Calculations on K2CrCl5·H2O in #62 with r2SCAN+U yield a mean electron effective mass of 6.10 m_e. With r2SCAN, we obtain for TiVMn in #74 a calculated band gap of 0.0 eV. With r2SCAN+rVV10, we obtain for NaBaBi in P-62m a mean Bader basin volume (Na) of 11.5 Å³, a mean Bader basin volume (Ba) of 32.8 Å³ and a mean Bader basin volume (Bi) of 65.1 Å³. With r2SCAN, we obtain for HoAuGe in P63mc an electrons per atom (filled shells, Ge 4p) of 3.2 and a band centre from the Fermi level (filled shells, Ge 4p) of -3.76 eV. Calculations on Na8Fe2O7 in P21/c with HSE06 yield a calculated least direct gap of 3.48 eV. With r2SCAN+rVV10, we obtain for C4H3Br3N2 in #2 a mean Bader charge (C) of 0.56 e, a mean Bader charge (H) of 0.08 e, a mean Bader charge (N) of -1.25 e and a mean Bader charge (Br) of 0.01 e. Calculations on CsAgBiCl6 in #5 with r2SCAN+rVV10 shifted to the HSE06 gap yield a refractive index at long wavelengths of 1.87, an electronic permittivity of 3.49, a refractive index at 589 nm of 1.92, a birefringence at long wavelengths of 0.160, a birefringence at 589 nm of 0.409 and an onset of direct absorption at 1 per μm of 1.66 eV. With r2SCAN, we obtain for Sc5Mg4Cu in #123 a mean Bader basin volume (Sc) of 17.0 Å³, a mean Bader basin volume (Mg) of 26.3 Å³ and a mean Bader basin volume (Cu) of 29.2 Å³. With r2SCAN, we obtain for Na3Np2VN6 in #12 a nearest neighbours (V–N) of 2.14 Å, a nearest neighbours (Np–N) of 2.18 Å and a nearest neighbours (Na–N) of 2.53 Å. Calculations on BaTb2S4 in #62 with r2SCAN+rVV10 yield a field gradient Vzz (Ba) of 3.31 ×10²¹ V/m², a field gradient's asymmetry (Ba) of 0.86, a quadrupole coupling size (Ba) of 18.9 MHz and a highest NQR line (Ba) of 10.5 MHz. With r2SCAN, we obtain for murchisite (Cr5S6) in P-31c an absorption of a small sphere in water (400 to 700 nm) of 13 μm²/μm³ and an absorption of a small sphere in water (700 to 1350 nm) of 9.9 μm²/μm³. Calculations on Al2SbSe4 in #126 with r2SCAN+rVV10 yield a calculated least direct gap with spin-orbit coupling of 2.22 eV. Calculations on MgMnPtO6 in #163 with r2SCAN yield a states at the Fermi level per eV per atom of its element (Mn 3d) of 0.27, a states at the Fermi level per eV per atom of its element (Pt 5d) of 0.56 and a states at the Fermi level per eV per atom of its element (O 2p) of 0.45. Calculations on KSrVCl6 in #163 with r2SCAN with spin–orbit coupling yield an orbital moments (spins along c, V) of -0.021 μB and an orbital moments (spins along [1 −1 0], V) of -0.037 μB. Calculations on Hg2SiO4 in Fddd with r2SCAN+rVV10 yield a hole mass (along a) of 1.1 m_e, a hole mass (along c) of 2.2 m_e and a hole mass (along b) of 6.0 m_e. With r2SCAN, we obtain for LaCeOs2P2O2 in #99 an electrons per atom (filled shells, Ce 4f) of 1.1, a band centre from the Fermi level (filled shells, Ce 4f) of -0.99 eV, an electrons per atom (filled shells, Os 5d) of 7.2, a band centre from the Fermi level (filled shells, Os 5d) of -3.07 eV, an electrons per atom (filled shells, P 3p) of 3.4 and a band centre from the Fermi level (filled shells, P 3p) of -4.77 eV.